First-principles data

Formula & Symmetry & Method & Remark & Ba2ScTiO6–Sr2ScTiO6 mixing energy (Fm-3m endmembers as reference) [meV per atom] \\
\hline
BaSrScTiO6 & F-43m, #216 & r2SCAN meta-GGA & doubtful: the cell and its end members may not have kept one structure & 7.923 \\